Simulation summary

When AgNbGe2 (P4/nmm, tetragonal) is calculated with LDA, the density of states N(E) averaged over approximately EF ± 0.2 eV is 0.326 states/eV per atom.